Relaxed structures from a DFT study of Ga on W's site at the 1/2⟨111⟩ 71° mixed dislocation in W (Im-3m)

They can include metastable forms and reference structures, such as a clean host or a free molecule. Learned potentials proposed many of the starting structures, and made any amorphous part.

The defect in the dipole's cell (GaW608), relaxed in PBEsol with the first 420 atoms held:
609
Lattice="37.532 0 -0.4553 1.2473 31.2353 0.4388 0 0 8.1959" pbc="T T T"
W 36.922 8.81 -0.157
W 33.022 10.916 -0.154
W 36.726 13.341 -0.213
W 33.29 2.059 -0.055
W 29.279 4.149 -0.1
W 21.42 4.219 -0.142
W 37.208 4.397 -0.07
W 25.363 6.362 -0.116
W 33.159 6.452 -0.11
W 17.566 6.561 -0.118
W 29.231 8.595 -0.12
W 21.526 8.669 -0.101
W 25.385 10.83 -0.106
W 17.797 11.057 -0.054
W 29.192 13.066 -0.135
W 21.614 13.177 -0.065
W 37.399 0.061 0.01
W 13.908 8.953 -0.039
W 6.756 9.249 0.12
W 10.371 11.446 0.058
W 6.653 13.708 0.131
W 2.994 11.273 0.212
W 3.523 6.744 0.343
W 3.838 2.419 0.469
W 7.911 0.322 0.568
W 7.907 4.784 0.565
W 15.943 0.062 0.672
W 11.978 2.424 0.666
W 35.546 11.012 0.735
W 35.432 15.554 0.689
W 24.043 4.155 0.781
W 31.907 4.207 0.823
W 16.131 4.413 0.751
W 27.957 6.356 0.797
W 20.171 6.474 0.792
W 35.771 6.537 0.798
W 12.288 6.76 0.789
W 24.091 8.611 0.802
W 31.803 8.641 0.783
W 16.423 8.842 0.838
W 27.934 10.818 0.79
W 20.313 10.959 0.836
W 24.13 13.098 0.822
W 31.718 13.124 0.751
W 35.968 2.169 0.872
W 12.826 11.303 0.92
W 16.62 13.393 0.892
W 16.709 17.959 0.935
W 9.076 9.259 1.008
W 9.16 13.718 0.997
W 12.926 15.843 0.955
W 9.161 18.182 1.005
W 5.337 20.39 1.029
W 12.977 20.359 0.983
W 1.452 22.523 1.033
W 9.16 22.655 1.008
W 13.052 24.835 1.013
W 5.264 24.85 1.003
W 1.271 26.945 0.972
W 9.16 27.111 1.008
W 5.193 29.272 0.968
W 13.122 29.267 1.047
W 5.451 11.428 1.072
W 1.678 13.475 1.123
W 5.385 15.907 1.051
W 1.591 18.018 1.079
W 1.912 8.925 1.174
W 2.36 4.516 1.311
W 6.277 6.861 1.318
W 2.561 0.18 1.399
W 6.558 2.53 1.437
W 37.383 29.07 1.386
W 10.575 0.283 1.526
W 37.806 20.226 1.523
W 37.581 24.701 1.46
W 14.682 2.297 1.61
W 10.719 4.663 1.593
W 34.229 13.221 1.635
W 37.92 15.684 1.569
W 26.66 4.128 1.707
W 18.784 4.309 1.671
W 34.549 4.293 1.742
W 22.768 6.404 1.702
W 30.556 6.389 1.712
W 14.949 6.658 1.708
W 26.66 8.584 1.707
W 18.968 8.748 1.732
W 34.368 8.715 1.682
W 30.483 10.849 1.685
W 22.843 10.88 1.731
W 26.659 13.057 1.709
W 11.452 9.096 1.848
W 15.3 11.17 1.795
W 19.111 13.28 1.779
W 15.421 15.735 1.838
W 7.911 11.514 1.931
W 11.654 13.638 1.864
W 7.902 15.95 1.929
W 11.69 18.141 1.892
W 15.507 20.279 1.878
W 7.886 20.421 1.924
W 4.017 22.598 1.932
W 11.729 22.629 1.912
W 7.863 24.883 1.917
W 3.912 27.032 1.891
W 11.777 27.084 1.933
W 7.839 29.327 1.903
W 4.376 9.074 2.019
W 4.16 13.613 1.998
W 4.102 18.114 1.963
W 15.78 29.173 1.978
W 0.517 11.131 2.072
W 0.861 6.637 2.158
W 35.952 31.177 2.249
W 5.245 0.282 2.342
W 1.129 2.289 2.257
W 5.096 4.655 2.27
W 9.261 2.533 2.429
W 13.256 0.18 2.469
W 17.369 2.176 2.541
W 9.531 6.867 2.54
W 36.726 13.341 2.519
W 32.94 15.429 2.542
W 36.627 17.897 2.471
W 29.279 4.149 2.632
W 21.42 4.219 2.59
W 13.451 4.529 2.555
W 25.363 6.362 2.616
W 33.159 6.452 2.622
W 17.566 6.561 2.614
W 29.231 8.595 2.612
W 21.526 8.669 2.631
W 36.922 8.81 2.575
W 25.385 10.83 2.626
W 33.022 10.916 2.578
W 29.192 13.066 2.597
W 37.399 0.061 2.742
W 33.29 2.059 2.677
W 37.208 4.397 2.662
W 13.908 8.953 2.693
W 17.797 11.057 2.678
W 21.614 13.177 2.667
W 14.137 13.515 2.74
W 17.91 15.619 2.723
W 10.371 11.446 2.79
W 10.42 15.925 2.807
W 14.206 18.062 2.78
W 6.628 18.173 2.849
W 10.435 20.409 2.82
W 6.588 22.644 2.835
W 14.294 22.57 2.815
W 2.66 24.786 2.824
W 10.456 24.877 2.831
W 6.541 27.09 2.815
W 2.529 29.18 2.769
W 10.478 29.326 2.844
W 6.756 9.249 2.852
W 2.994 11.273 2.944
W 6.653 13.708 2.863
W 2.88 15.809 2.904
W 2.798 20.323 2.869
W 14.401 27.02 2.856
W 3.523 6.744 3.075
W 3.838 2.419 3.201
W 7.911 0.322 3.3
W 7.907 4.784 3.297
W 15.943 0.062 3.404
W 11.978 2.424 3.398
W 35.432 15.554 3.421
W 24.043 4.155 3.513
W 16.131 4.413 3.483
W 27.957 6.356 3.529
W 20.171 6.474 3.524
W 35.771 6.537 3.53
W 12.288 6.76 3.521
W 24.091 8.611 3.534
W 31.803 8.641 3.515
W 27.934 10.818 3.522
W 35.546 11.012 3.467
W 31.718 13.124 3.483
W 35.968 2.169 3.604
W 31.907 4.207 3.555
W 16.423 8.842 3.57
W 20.313 10.959 3.568
W 24.13 13.098 3.554
W 16.62 13.393 3.624
W 9.076 9.259 3.741
W 12.826 11.303 3.652
W 9.16 13.718 3.729
W 12.926 15.843 3.687
W 16.709 17.959 3.667
W 9.161 18.182 3.737
W 12.977 20.359 3.715
W 9.16 22.655 3.74
W 13.052 24.835 3.745
W 5.264 24.85 3.735
W 1.271 26.945 3.704
W 9.16 27.111 3.74
W 5.193 29.272 3.7
W 5.451 11.428 3.804
W 5.385 15.907 3.783
W 1.591 18.018 3.811
W 5.337 20.39 3.761
W 1.452 22.523 3.765
W 13.122 29.267 3.779
W 1.912 8.925 3.906
W 1.678 13.475 3.855
W 2.36 4.516 4.043
W 6.277 6.861 4.05
W 2.561 0.18 4.131
W 37.383 29.07 4.118
W 6.558 2.53 4.169
W 37.581 24.701 4.192
W 10.576 0.283 4.258
W 14.682 2.297 4.342
W 10.719 4.663 4.325
W 37.92 15.684 4.301
W 37.806 20.226 4.255
W 26.66 4.128 4.439
W 18.784 4.309 4.403
W 22.768 6.404 4.434
W 30.556 6.389 4.444
W 14.949 6.658 4.44
W 26.66 8.584 4.439
W 34.368 8.715 4.414
W 30.483 10.849 4.417
W 26.659 13.057 4.441
W 34.229 13.221 4.367
W 34.549 4.293 4.474
W 18.968 8.748 4.464
W 22.843 10.88 4.463
W 15.3 11.17 4.526
W 19.111 13.28 4.511
W 11.452 9.096 4.58
W 11.655 13.638 4.596
W 15.421 15.735 4.57
W 11.69 18.141 4.624
W 15.507 20.279 4.61
W 11.729 22.629 4.644
W 7.863 24.883 4.649
W 3.912 27.032 4.623
W 7.839 29.327 4.635
W 7.911 11.514 4.663
W 4.16 13.613 4.73
W 7.902 15.95 4.661
W 4.102 18.114 4.695
W 7.886 20.421 4.656
W 4.017 22.598 4.664
W 11.777 27.084 4.665
W 15.78 29.173 4.71
W 4.376 9.074 4.751
W 0.517 11.131 4.804
W 0.861 6.637 4.89
W 1.129 2.289 4.989
W 5.096 4.655 5.002
W 35.952 31.177 4.981
W 5.245 0.282 5.074
W 13.256 0.18 5.201
W 9.261 2.533 5.161
W 36.627 17.897 5.203
W 17.369 2.176 5.273
W 21.42 4.219 5.322
W 13.451 4.529 5.287
W 25.363 6.362 5.348
W 17.566 6.561 5.346
W 9.53 6.866 5.272
W 29.231 8.595 5.344
W 36.922 8.81 5.307
W 33.022 10.916 5.31
W 29.192 13.066 5.329
W 36.726 13.341 5.251
W 32.94 15.429 5.274
W 33.29 2.059 5.409
W 29.279 4.149 5.364
W 37.207 4.397 5.394
W 33.159 6.452 5.354
W 21.526 8.669 5.363
W 13.908 8.953 5.425
W 25.385 10.83 5.358
W 17.797 11.057 5.41
W 21.614 13.177 5.399
W 37.399 0.061 5.474
W 10.371 11.446 5.522
W 14.137 13.515 5.472
W 17.91 15.619 5.455
W 10.42 15.925 5.539
W 14.206 18.062 5.511
W 14.294 22.57 5.547
W 6.541 27.09 5.547
W 2.529 29.18 5.501
W 6.756 9.249 5.584
W 6.653 13.708 5.595
W 2.88 15.809 5.636
W 6.628 18.173 5.581
W 2.798 20.323 5.601
W 10.435 20.409 5.552
W 6.588 22.644 5.567
W 2.66 24.786 5.556
W 10.456 24.877 5.563
W 14.401 27.02 5.588
W 10.478 29.326 5.576
W 2.994 11.273 5.676
W 3.523 6.744 5.807
W 3.838 2.419 5.933
W 7.911 0.322 6.032
W 7.907 4.784 6.029
W 15.943 0.062 6.136
W 11.978 2.424 6.13
W 24.043 4.155 6.245
W 16.131 4.413 6.215
W 31.803 8.641 6.246
W 35.546 11.012 6.199
W 31.718 13.124 6.215
W 35.432 15.554 6.153
W 35.968 2.169 6.336
W 31.907 4.207 6.287
W 27.957 6.356 6.261
W 20.171 6.474 6.256
W 35.771 6.537 6.262
W 12.288 6.76 6.253
W 24.091 8.611 6.266
W 16.423 8.842 6.302
W 27.934 10.818 6.254
W 20.313 10.959 6.3
W 24.13 13.098 6.286
W 12.826 11.303 6.384
W 16.62 13.393 6.356
W 12.926 15.843 6.419
W 16.709 17.959 6.399
W 12.977 20.359 6.447
W 1.271 26.945 6.436
W 5.193 29.272 6.432
W 9.076 9.26 6.472
W 5.451 11.428 6.536
W 9.16 13.718 6.46
W 5.385 15.907 6.515
W 1.591 18.018 6.543
W 9.161 18.182 6.469
W 5.337 20.39 6.493
W 1.452 22.523 6.497
W 9.16 22.655 6.472
W 13.052 24.835 6.477
W 5.264 24.85 6.467
W 9.16 27.111 6.472
W 13.122 29.267 6.511
W 1.912 8.925 6.638
W 1.678 13.475 6.587
W 2.36 4.516 6.775
W 6.277 6.861 6.782
W 2.561 0.18 6.863
W 6.558 2.53 6.901
W 37.581 24.701 6.924
W 37.383 29.07 6.85
W 10.575 0.283 6.99
W 37.92 15.684 7.033
W 37.806 20.226 6.987
W 14.682 2.297 7.074
W 18.784 4.309 7.135
W 10.719 4.663 7.057
W 34.368 8.715 7.146
W 30.483 10.849 7.149
W 34.229 13.221 7.099
W 26.66 4.128 7.171
W 34.549 4.293 7.206
W 22.768 6.404 7.166
W 30.556 6.389 7.176
W 14.949 6.658 7.172
W 26.66 8.584 7.171
W 18.968 8.748 7.196
W 22.843 10.88 7.195
W 26.659 13.057 7.173
W 19.111 13.28 7.243
W 11.452 9.096 7.312
W 15.3 11.17 7.259
W 11.654 13.638 7.328
W 15.421 15.735 7.302
W 15.507 20.279 7.342
W 7.911 11.514 7.395
W 7.902 15.95 7.393
W 4.102 18.114 7.427
W 11.69 18.141 7.356
W 7.886 20.421 7.388
W 4.017 22.598 7.396
W 11.729 22.629 7.376
W 7.863 24.883 7.381
W 3.912 27.032 7.355
W 11.777 27.084 7.397
W 15.78 29.173 7.442
W 7.839 29.327 7.367
W 4.376 9.074 7.483
W 0.517 11.131 7.536
W 4.16 13.613 7.462
W 0.861 6.637 7.622
W 1.129 2.289 7.721
W 5.096 4.655 7.734
W 35.952 31.177 7.713
W 5.245 0.282 7.806
W 13.256 0.18 7.933
W 9.261 2.532 7.893
W 36.627 17.897 7.935
W 17.369 2.176 8.005
W 13.451 4.529 8.019
W 9.531 6.866 8.004
W 32.94 15.429 8.006
W 14.137 13.515 8.204
W 17.91 15.619 8.187
W 14.206 18.062 8.244
W 2.529 29.18 8.234
W 10.42 15.925 8.271
W 6.628 18.173 8.313
W 2.798 20.323 8.333
W 10.435 20.409 8.284
W 6.588 22.644 8.299
W 14.294 22.57 8.279
W 2.66 24.786 8.288
W 10.456 24.877 8.295
W 14.401 27.02 8.32
W 6.541 27.09 8.279
W 10.478 29.326 8.308
W 2.88 15.809 8.368
W 25.342 1.91 -0.125
Ga 26.413 24.391 0.227
W 22.373 26.699 0.166
W 26.569 28.691 0.305
W 22.57 31.051 0.252
W 30.576 30.959 0.376
W 30.751 26.593 0.455
W 34.695 28.953 0.458
W 35.302 20.107 0.64
W 34.965 24.602 0.555
W 20.042 2.063 0.738
W 31.657 17.63 0.712
W 31.441 22.168 0.681
W 27.979 1.911 0.814
W 27.918 15.292 0.782
W 24.166 17.603 0.843
W 27.898 19.747 0.777
W 24.333 22.127 0.849
W 20.4 15.501 0.874
W 20.514 20.062 0.916
W 16.849 22.491 0.981
W 20.862 24.575 1.012
W 17.037 26.931 1.044
W 21.145 28.936 1.11
W 25.101 26.567 1.168
W 25.249 30.946 1.196
W 29.28 28.716 1.296
W 33.261 31.062 1.318
W 29.606 24.376 1.41
W 33.47 26.727 1.405
W 33.907 22.313 1.534
W 34.14 17.764 1.589
W 30.363 19.817 1.635
W 22.7 1.968 1.671
W 30.627 1.968 1.748
W 30.434 15.335 1.661
W 26.66 17.529 1.71
W 26.727 22.049 1.667
W 22.896 15.395 1.756
W 19.199 17.843 1.82
W 22.992 19.936 1.784
W 19.389 22.393 1.874
W 23.523 24.468 1.927
W 15.649 24.766 1.923
W 19.691 26.824 1.967
W 19.88 31.175 2.045
W 23.849 28.805 2.061
W 27.942 26.457 2.166
W 27.912 30.911 2.156
W 36.148 26.842 2.33
W 31.99 28.828 2.252
W 36.43 22.427 2.414
W 32.31 24.497 2.369
W 32.821 19.968 2.497
W 25.342 1.909 2.607
W 25.402 15.316 2.636
W 29.164 17.539 2.576
W 25.449 19.799 2.643
W 29.05 22.005 2.576
W 21.682 17.719 2.701
W 18.02 20.18 2.767
W 21.894 22.278 2.751
W 18.251 24.678 2.832
W 26.298 24.384 2.944
W 22.372 26.698 2.903
W 18.455 29.062 2.908
W 26.568 28.696 3.037
W 22.57 31.052 2.985
W 30.578 30.961 3.111
W 30.746 26.593 3.188
W 34.695 28.952 3.191
W 34.964 24.602 3.287
W 31.658 17.63 3.445
W 35.302 20.107 3.372
W 31.437 22.17 3.413
W 27.979 1.913 3.545
W 20.043 2.062 3.47
W 27.918 15.293 3.515
W 27.901 19.745 3.5
W 20.4 15.502 3.606
W 24.166 17.602 3.574
W 20.515 20.063 3.646
W 24.35 22.136 3.575
W 16.849 22.491 3.713
W 20.87 24.576 3.74
W 17.037 26.931 3.776
W 21.145 28.937 3.841
W 25.106 26.565 3.889
W 25.248 30.947 3.929
W 29.268 28.702 4.021
W 33.263 31.063 4.05
W 29.589 24.377 4.135
W 33.469 26.725 4.136
W 34.141 17.764 4.321
W 33.908 22.314 4.265
W 22.701 1.968 4.403
W 30.434 15.334 4.393
W 26.661 17.526 4.442
W 30.362 19.821 4.366
W 26.721 21.971 4.418
W 30.626 1.968 4.481
W 22.895 15.394 4.488
W 22.989 19.928 4.515
W 19.198 17.843 4.552
W 19.386 22.395 4.605
W 23.527 24.469 4.67
W 15.649 24.766 4.655
W 19.691 26.822 4.699
W 23.857 28.793 4.799
W 19.88 31.174 4.777
W 27.937 26.442 4.904
W 27.913 30.909 4.89
W 31.988 28.828 4.985
W 36.431 22.427 5.146
W 32.312 24.496 5.103
W 36.148 26.842 5.062
W 32.822 19.968 5.228
W 25.343 1.909 5.339
W 29.163 17.54 5.309
W 29.048 22.007 5.316
W 25.401 15.316 5.367
W 21.682 17.717 5.433
W 25.444 19.797 5.379
W 18.02 20.18 5.498
W 21.894 22.274 5.474
W 18.25 24.679 5.564
W 22.374 26.702 5.632
W 18.455 29.061 5.639
W 26.31 24.344 5.658
W 22.57 31.052 5.715
W 26.565 28.698 5.764
W 30.579 30.963 5.839
W 30.751 26.588 5.915
W 34.695 28.953 5.922
W 34.965 24.601 6.018
W 35.302 20.107 6.104
W 31.441 22.168 6.141
W 20.042 2.063 6.203
W 27.919 15.292 6.247
W 31.658 17.63 6.176
W 27.9 19.738 6.239
W 27.979 1.913 6.278
W 20.399 15.502 6.338
W 24.166 17.6 6.307
W 24.332 22.122 6.308
W 20.514 20.06 6.378
W 16.849 22.491 6.446
W 20.87 24.577 6.474
W 17.036 26.931 6.508
W 25.133 26.527 6.636
W 21.145 28.937 6.573
W 25.249 30.946 6.662
W 29.271 28.705 6.756
W 33.263 31.063 6.782
W 29.597 24.374 6.874
W 33.471 26.726 6.869
W 33.909 22.313 6.997
W 22.7 1.967 7.135
W 30.434 15.335 7.125
W 34.141 17.764 7.053
W 30.361 19.82 7.098
W 30.627 1.969 7.213
W 22.895 15.394 7.22
W 26.66 17.529 7.176
W 22.984 19.921 7.248
W 26.705 22.038 7.159
W 19.199 17.842 7.284
W 19.388 22.393 7.337
W 23.498 24.455 7.388
W 15.648 24.766 7.387
W 19.693 26.824 7.431
W 23.851 28.801 7.523
W 19.881 31.174 7.509
W 27.989 26.491 7.619
W 27.911 30.911 7.62
W 31.989 28.827 7.715
W 32.319 24.494 7.833
W 36.148 26.842 7.794
W 36.431 22.427 7.878
W 29.163 17.539 8.041
W 32.822 19.968 7.96
W 29.06 21.986 8.035
W 25.402 15.316 8.1
W 25.447 19.806 8.105
W 21.683 17.719 8.167
W 18.02 20.18 8.231
W 21.89 22.27 8.209
W 18.253 24.678 8.294
W 18.455 29.062 8.371
